DFT results

Ru (P6₃/mmc, No. 194), migration of the nitrogen interstitial, rate-limiting transition state for 3D diffusion, N adjacent to 3 Ru by DFT (r2SCAN) → shortest N-Ru distance 1.84 Å, distance of N from the nearest ideal Ru site 1.55 Å, length of N's hop 1.62 Å